First-principles data

Calculations on Bi₄Na₂O₇ (#15) with r2SCAN meta-GGA yield a κ_L along a at 300 K (BTE, r2SCAN) of 0.90 W/(m K), a BTE-calculated b-direction phonon thermal conductivity κ_ph at 300 K in r2SCAN of 1.12 W/(m K), a lattice thermal conductivity along the c axis at 300 K (BTE, r2SCAN) of 1.52 W/(m K), a cutoff MFP giving half of the total lattice thermal conductivity at 300 K by the BTE with the r2SCAN meta-GGA of 14.9 nm, a direction-averaged phonon thermal conductivity of the isotopically pure crystal at 300 K from the Boltzmann transport equation with r2SCAN of 1.16 W/(m K) and a proportion of heat-carrying phonon scattering due to four-phonon interactions in an r2SCAN BTE calculation at 300 K of 17.0 %.
Calculations on As₂Ga₄O₉ (#55) with r2SCAN meta-GGA yield a cell volume per atom of 12 Å³/atom.
Calculations on Pb2TeSe (R-3m) with strained cells' levels (r2SCAN, without spin-orbit coupling) yield a CBM deformation potential E_def of 2.4 eV.
With r2SCAN meta-GGA, we obtain for SrLaTa2O3N3 (P1) a max. principal κ_L (300 K, BTE, r2SCAN) of 2.96 W/(m K).
Calculations on In₂S₇Sn₃ (#11) with AMSET (on r2SCAN's bands) yield an electron mobility in the photodiode of 20.1 cm²/Vs and a photodiode hole mobility μ_h of 15.6 cm²/Vs.
Calculations on a Ho₄MgS₇(001) slab (#8) with r2SCAN+rVV10 yield a surface energy per unit area of 0.9 J/m².
With HSE06 hybrid DFT, we obtain for GaI₃Rb (#14) a calculated band gap E_g of 3.4 eV.
Calculations on ordered GeSe₀.₅S₀.₅ (#11) with strained cells' stresses (r2SCAN+rVV10) yield a longitudinal modulus used as AMSET input of 59 GPa.
With r2SCAN meta-GGA, we obtain for Bi₂RuZr₆ (#189) a D_calc of 8.71 g/cm^3, an E_compound − E_competing phases of -5 meV atom⁻¹, a cohesion energy of 5.45 eV atom⁻¹ and a N(E_F) of 0.90 per eV per atom.
Calculations on a S₂TeZn₃(010) slab (#9) with r2SCAN meta-GGA yield an ionization potential of 5.9 eV.
With r2SCAN+rVV10, we obtain for CrPt5 (Cmmm) a plasma frequency anisotropy ω_p,mid/ω_p,max along the principal axes of 0.98, a flat-surface absorptance averaged over the solar spectrum of 26 %, a light transmittance τ_v of a layer of thickness 10 nm under daylight illumination of 16 %, a localised surface plasmon Q factor (−ε_1/ε_2) for 633 nm light of 0.64, an optical reflectance for 633 nm light of 72 % and a 633 nm reflectivity contrast between light polarizations of 2 points.
With r2SCAN+rVV10, we obtain for GaRu₃Sc₄ (#166) a compression modulus of 139 GPa.
With G0W0 from r2SCAN, we obtain for β-Nb2N (P-31m) a G0W0 band narrowing at the Fermi level (r2SCAN starting point) of 0.00 %, a width of the occupied bands in r²SCAN-based single-shot GW of 7.89 eV and a G0W0 quasiparticle weight at the Fermi level (r2SCAN starting point) of 0.719.
With r2SCAN+U, we obtain for AsCrO₆Tl (#5) (remark: the magnetic order is undecided) a largest local moment of 1.68 Bohr magnetons, a saturation magnetisation μ_0M_s of 0.23 T and a ferromagnetic stabilization energy relative to the lowest competing magnetic order of 0.0 meV per magnetic atom.
With r2SCAN meta-GGA, we obtain for an Au₅SbSn₄(10-14) slab (#166) a surface energy per unit area of 0.6 J/m².
Calculations on ordered LaGa₀.₅Al₀.₅O₃ (#148) with r2SCAN meta-GGA yield a magnetic moment of 0.0 μB/atom.
With r2SCAN meta-GGA, we obtain for Co₂Mn₃O₈ (#31) a modulus of rigidity (G) of 69 GPa and a tensile modulus of 181 GPa.
With r2SCAN meta-GGA, we obtain for MgN₆Na₄Si₂Sr₂ (#12) a D_calc of 3.49 g/cm^3, an E_compound − E_competing phases of 78 meV atom⁻¹ and a cohesion energy of 3.97 eV atom⁻¹.
With r2SCAN meta-GGA, we obtain for CoFe₆Si (#123) a magnetic moment of 2.1 μB/atom.
With AMSET without the carriers' screening of phonons (r2SCAN's bands fitted to HSE06's, with spin-orbit coupling), we obtain for ordered Cd₀.₂Zn₀.₈Te (#156) an AMSET hole drift mobility at T = 600 K of 32 cm²/Vs, a maximum p-type power factor at 600 K from AMSET of 3.1 μW/(cm K²), a S (AMSET, p = 10¹⁹ cm⁻³, T = 600 K) of 238 μV K⁻¹, a maximum p-type thermoelectric figure of merit at 600 K (assumed κ_L) of 0.13, an AMSET hole mobility along the second-best axis at 600 K of 47 cm²/Vs and a hole POP scattering rate at 600 K (undoped crystal) of 96.0 per ps.
Calculations on Cu₃S₈Ta₂Tl₃ (#5) with r2SCAN meta-GGA yield a calculated E_g (direct) of 2.29 eV.
With r2SCAN meta-GGA, we obtain for ScNb2O6 (P42/mnm) a heat of formation of -3.1 eV atom⁻¹.
With r2SCAN+rVV10, with independent particles, we obtain for KHgSb (P63/mmc) an extinction coefficient κ of the film at a wavelength of 248 nm of 1.62 and a n_film(248 nm) of 1.27.
Calculations on Ba₂Bi₂Cd (#36) with r2SCAN+rVV10 (remark: without spin-orbit coupling) yield a calculated band gap E_g of 0.3 eV.